First-principles data

bare Ge(100), with buckled dimers (p(2×2)), O atom (bonded to 3 Ge of the surface) of reacted O2 (split into 2 × O (on Ge)), coverage 0.78 per nm² | PBEsol ΔSCF on r2SCAN+rVV10 geometries (remark: not checked against measurements; other products may be lower) | ΔBE(O 1s) vs. gas-phase H2O (reference O bonded to 2 H): -4.31 eV
a-InGaZnO (In:Ga:Zn = 2:2:1), O atom (bonded to 1 In, 1 Ga and 2 Zn at 1.87 to 2.47 Å), melt-quench model no. 4, without defects | LAK on r2SCAN geometries (remark: such values missed their lab check; a learned potential made the glass) | electric quadrupole coupling constant C_Q of the O-17 nucleus: 3.67 MHz
Nb single atom on a free-standing 1H-TaS2 monolayer with a single O-for-S substitution in the top S layer | r2SCAN+rVV10 on rev-vdW-DF2 geometries (remark: not checked against measurements; noisy, as this method makes the sheet falsely magnetic) | top-to-bottom penetration barrier (E_b) from the as-landed adsorbed state: 3.24 eV | activation energy for passing through the sheet from below, starting from the landing site: 2.93 eV
amorphous Si2N2O, reaction Si-N + H2O → Si-OH + H-N of one molecule with one Si-N bond, at one 1.75 Å bond picked as typical, with the attacked Si bonded to 4 N, and the leaving N to 3 Si at angles of 90° and 151° to the bond, with the molecule beside it, before it reacts | r2SCAN+rVV10 (remark: a learned potential made the glass; other bonds change too) | attacked-Si Bader charge: 3.11 e | Bader charge q(N) of the leaving atom: -2.29 e | QTAIM charge of the molecule's O atom: -1.39 e | q_Bader(transferred H): 0.66 e
wurtzite GaN (P63mc), As on Ga's site, charge +1, spin 1/2, about C3v symmetry, nucleus: Ga with 4 N at 1.93 to 1.94 Å, 1.93 Å from the atom with the most spin, mean of 3 alike | HSE06 (remark: this charge is never the stable one; the isotropic part lacks core polarization) | Fermi contact term for ⁶⁹Ga: -35.4 MHz | b(⁶⁹Ga) (axial hf term, A∥ = a + 2b): 1.68 MHz
gas-phase dissociative electron attachment e⁻ + GeH3(SiMe3) → GeH2(SiMe3)⁻ + H | r2SCAN-D4//ωB97X-D3(BJ) (remark: not checked against measurements) | thermodynamic energy threshold E_thr at 0 K: 1.69 eV
the aqueous cleavage of the Si-Si bond of SiH2(SiH3)-SiH3 (a cluster model of silicon) by OH⁻, 3 further explicit waters, etchant at 1 mol/L, associative path | B3LYP-D4/C-PCM (remark: this method missed its lab check) | Gibbs free energy increase at 25 °C between the two points that define the ωB97M-V barrier: 77.6 kJ/mol
AlEt3 adsorbed on Si(110), with one H on each top Si atom, molecularly adsorbed at 0.80 per nm² | ωB97M-V//r2SCAN+rVV10 (remark: not checked against measurements; counts from the monomer, though the vapour can be largely dimers) | adsorption energy, defined as E(adsorbate/surface) − E(surface) − E(free adsorbate): -0.71 eV
hydroxylated monoclinic ZrO2(-111), with 4.5 bridging OH per nm², F atom (in C5HF6O2; bonded to C; one of 6 alike) of reacted hexafluoroacetylacetone (enol) (split into C5HF6O2 (on Zr) and H (on O)), coverage 0.75 per nm² | PBEsol ΔSCF on r2SCAN+rVV10 geometries (remark: not checked against measurements; other products may be lower) | F 1s binding energy minus that of F bonded to C in gaseous hexafluoroacetylacetone at 1.34 Å from its non-hydrogen neighbor: -1.19 eV
glassy InGaZnO4, In atom (bonded to 6 O; 3.48 Å from the defect) at an O vacancy (charge 0; the missing O was bonded to 2 Ga and 1 Zn; nearest metals Ga at 1.4 Å, Ga at 1.5 Å, Zn at 2.8 Å, In at 2.9 Å and In at 3.4 Å) | r2SCAN (remark: not checked against measurements; a learned potential made the glass; includes a lasting rearrangement of the glass; with the core hole its sign may differ) | ΔE_B(In 1s, initial state) with respect to the pristine-film In average: -0.01 eV | initial-state In 1s core-level binding energy shift relative to the same atom in the defect-free structure: -0.11 eV
titanium aluminide (P4/mmm), decohesion between adjacent (001) planes, L1_0 structure, cleaved between layers 2.03 Å apart into Ti- and Al-terminated surfaces | r2SCAN (remark: r2SCAN probably overstates the clean faces' magnetism) | tensile stress across the cleavage plane when rigidly opened by 1.4 Å: 19.8 GPa | tensile stress across the cleavage plane when rigidly opened by 1.9 Å: 13.4 GPa | tensile stress across the cleavage plane when rigidly opened by 2.6 Å: 5.72 GPa | tensile stress across the cleavage plane when rigidly opened by 3.6 Å: 1.11 GPa
isolated neutral Sc–Rh atom pair, pair energy minus the sum of the isolated-atom energies, lowest state found | scalar-relativistic CCSD(T) (remark: not checked against measurements) | interaction energy ΔE_int at 1.3 Å: 19.04 eV | interaction energy ΔE_int at 1.4 Å: 8.804 eV | interaction energy ΔE_int at 1.5 Å: 2.574 eV | interaction energy ΔE_int at 1.6 Å: -1.100 eV | interaction energy ΔE_int at 1.8 Å: -4.231 eV
amorphous In-Ga-Zn oxide (In:Ga:Zn = 1:2:1), O atom (bonded to 1 Ga and 2 Zn; 2.57 Å from the defect) at interstitial H (charge +1; as a hydroxyl; nearest metals Ga at 2.4 Å, Ga at 2.4 Å, Zn at 2.4 Å, Ga at 2.7 Å and Zn at 2.8 Å) | HSE06 on r2SCAN geometries (remark: such values missed their lab check; a learned potential made the glass) | electric quadrupole coupling constant C_Q of the O-17 nucleus: 5.81 MHz
gas-phase reaction Ir(acac)(cod) → Ir(acac) + cod, acac: acetylacetonato, cod: 1,5-cyclooctadiene | a collision-limit estimate on ωB97M(2)//PBE0-D3(BJ) (remark: not checked against measurements) | upper-limit estimate of log10(k_∞ / s⁻¹) at T = 200 °C: -35.9 | upper-limit estimate of log10(k_∞ / s⁻¹) at T = 300 °C: -26.0 | upper-limit estimate of log10(k_∞ / s⁻¹) at T = 400 °C: -19.1
(CH3)3CN(ads) on Si-terminated MoSi2(112), tetragonal phase | rev-vdW-DF2 | nearest surface Si distance from adsorbate N: 1.80 angstrom | nearest surface Mo distance from adsorbate N: 2.31 angstrom | max. C-C bond length (adsorbate): 1.54 angstrom | intramolecular C–N bond length of the adsorbed species: 1.52 angstrom
the reaction Al(CH3)3Cl* + RuCl(CO)3* → Ru(CH3)Cl(CO)3* + Al(CH3)2Cl* on Ru(0001) | harmonic transition-state theory on rev-vdW-DF2 (remark: this method missed its lab check on barriers; a bond is so stretched that an adsorbate may be little more than its pieces; close to its periodic image, so may depend on the cell's size; the barrier may be far too high, as the path may not begin at the reactant's lowest pose; the path may not begin at the reactant's pose; only an estimate, as no saddle converged) | log10 of the forward rate constant in site⁻¹ s⁻¹ at 200 °C and unit coverages: -11.8 | log10 of the forward rate constant in site⁻¹ s⁻¹ at 300 °C and unit coverages: -7.2 | log10 of the forward rate constant in site⁻¹ s⁻¹ at 400 °C and unit coverages: -3.9
MoO(EtCp) adsorbed on Mo(110) | r2SCAN+rVV10//rev-vdW-DF2 (remark: the same calculation in rev-vdW-DF2 missed its lab check) | E_form using solid Mo and CH4, H2O and H2 gases as references: 4.45 eV
gaseous zirconium tetraiodide (ZrI4), I atom (bonded to Zr; one of 4 alike), molecule in vacuo | PBEsol ΔSCF on r2SCAN+rVV10 geometries (remark: its lab check passed, but lacked some of these elements) | binding energy E_b of the iodine 3d5/2 level with respect to the vacuum level on a scale anchored to one measured peak: 626.24 eV | I 3d5/2 XPS chemical shift referenced to the I atom bonded to H in the free HI molecule: -1.32 eV
gaseous SiMe2Br2⁺, doublet, cation of: dibromodimethylsilane | ωB97X-D3(BJ) | Hirshfeld charge of the silicon atom: 0.44 e | stockholder (Hirshfeld) charge on each methyl ligand: 0.06 e | Hirshfeld charge per Br atom: 0.22 e | Hirshfeld spin population ρ_spin(Si): 0.01 | Hirshfeld N_α − N_β for each methyl ligand: 0 | Hirshfeld atomic spin population of each Br: 0.50
gaseous Sn(iPr)(NMe2), name: (dimethylamido)(isopropyl)tin | B2GP-PLYP-D3(BJ)//ωB97X-D3(BJ) (remark: not checked against measurements) | IP_vert: 7.55 eV | adiabatic ionization energy: 7.16 eV | EA_v: 0.24 eV | electron affinity E(optimized neutral) − E(optimized anion): 0.50 eV | vertical photodetachment energy of the anion: 0.78 eV
gas-phase reaction GeMe3(NEt2) → GeHMe3 + EtN=CHMe | transition-state theory on PBE0-D3(BJ) (remark: not checked against measurements) | log10[k∞(200 °C)/s⁻¹]: -20.5 | log10[k∞(300 °C)/s⁻¹]: -14.6 | log10[k∞(400 °C)/s⁻¹]: -10.4
Si-N bond scission by aqueous HF in Si(NH2)(OH)2-N(SiH3)2 (a model cluster for Si3N4), 3 extra explicit H2O, [etchant] = 1 M, associative pathway | ωB97M-V/C-PCM//B3LYP-D4 (remark: this method missed its lab check; probably overstates the barrier, as another protonated group would leave first; a lower path may exist; ωB97M-V's Si-N barriers are far below those from measured etch rates) | Gibbs free energy of activation ΔG‡ at 25 °C for the greatest climb from the reactants or any previously reached minimum: 73.2 kJ/mol | log10 of the reaction rate per bond in 1/s from the Eyring equation at 25 °C with 1 M etchant: 0.0
8-formula-unit perovskite BaTiO3 cell containing 1 Al and 1 Ta in place of Ti atoms, most stable of the configurations tested, unstressed, monoclinic Cm | PBEsol (remark: not checked against measurements) | computed bandgap: 1.99 eV
a-InGaZnO (In:Ga:Zn = 1:1:4), O atom (bonded to 1 Ga and 2 Zn at 1.79 to 1.96 Å), melt-quench model no. 4, without defects | r2SCAN (remark: such values missed their lab check; a learned potential made the glass) | electric quadrupole coupling constant C_Q of the O-17 nucleus: 4.33 MHz | η_Q: 0.30
surface of dried amorphous SiO2, with exposed Si atoms under strain and 1.4 free OH per square nanometre, surface Si atom (bonded to 4 O, and to S of the adsorbate; 1.5 Å below the adsorbate-free surface's top heavy atom) beside intact adsorbed EtSH, θ = 0.69 nm⁻² | r2SCAN+rVV10 (remark: one small patch, and a learned potential made the glass; the surface is metastable, as it has a lower form; at best metastable, as a reacted form is lower) | shortest Si–O bond length: 1.69 angstrom | maximum Si–O bond length: 1.73 angstrom | Si–S bond length to the adsorbate: 2.35 angstrom
acid dissociation C4H8NO4⁺ ⇌ C4H7NO4 + H⁺ in water, ligand, in any protonation state: L-aspartate | ωB97M-V/SMD//B3LYP-D4 with no outer waters and a literature proton hydration energy (remark: this method missed its lab check; the method's mean absolute error on like measurements is 3.0 log units) | pK_a at 25 °C: -0.7 | standard Gibbs free energy of reaction at 25 °C: -3.9 kJ/mol
hydroxylated anatase TiO2(001) surface bearing 4.7 terminal OH/nm², after 1.6 OH/nm² were substituted by F, periodic surface cell, 1.28 nm² in area | r2SCAN+rVV10 (remark: a rebuilt layer, which a real surface needn't reach; from a provisional projection) | average Ti-O back-bond ICOHP before surface modification (bonds that stay intact, surface Ti that receives 1 added F): -4.20 eV | post-modification mean ICOHP of surviving back bonds to O at surface Ti bonded to 1 added F: -4.42 eV
gas-phase reaction SiH3(NiPr2) → SiH2 + HNiPr2 | transition-state theory on ωB97M(2)//PBE0-D3(BJ) (remark: not checked against measurements) | log10[k∞(200 °C)/s⁻¹]: -17.6 | log10[k∞(300 °C)/s⁻¹]: -12.2 | log10[k∞(400 °C)/s⁻¹]: -8.4
SiF2I* → SiF2* + I* on the Si-terminated Mo3Si(110) surface | r2SCAN+rVV10//rev-vdW-DF2 (remark: the same calculation in rev-vdW-DF2 missed its lab check) | reaction barrier measured from the adsorbed reactant: 0.29 eV
bare Cu(111), reaction Hf(MeCp)2Me(OMe) → Hf(MeCp)2(OMe)* + Me* (Hf(MeCp)2Me(OMe) = methoxo(methyl)bis(methylcyclopentadienyl)hafnium) at a full inhibitor layer of butylphosphonic acid (bound by BuPO3H2 → PC4H10O3* + ½ H2; 5.4 per nm²), 1.48 nm² cell, gas at 10 Pa | transition-state theory on rev-vdW-DF2//r2SCAN+rVV10 (remark: not checked against measurements; a surface atom is drawn up, over an unknown barrier; from a constrained structure, not a true saddle; the inhibitors move aside, over an unknown barrier; the top may be a constrained point on the way into the layer; with estimated vibrations) | Arrhenius activation energy of the reaction from the adsorbed state at 250 °C: 3.00 eV | lg(k/s⁻¹) for the reaction starting from the adsorbed state, 250 °C: -16.2 | log10 of the forward rate per site in s⁻¹ at 250 °C, ignoring the reverse reaction: -27.1
gas-phase dissociative ionization e⁻ + ZrCl2(OtBu) → ZrCl(OtBu)⁺ + Cl + 2 e⁻ | ωB97M-V//ωB97X-D3(BJ) (remark: not checked against measurements) | thermodynamic energy threshold E_thr at 0 K: 11.65 eV
Pd2Sb (Cmc21), r2SCAN structure, axes a < c < b | HSE06 | ρλ along the a axis at constant λ: 26.8 ×10⁻¹⁶ Ω m² | ρλ along the b axis at constant λ: 29.4 ×10⁻¹⁶ Ω m² | ρ₀λ product along c (constant mean free path approximation): 32.5 ×10⁻¹⁶ Ω m² | ρ_0λ from the directionally averaged conductivity in the constant-mean-free-path approximation: 29.4 ×10⁻¹⁶ Ω m²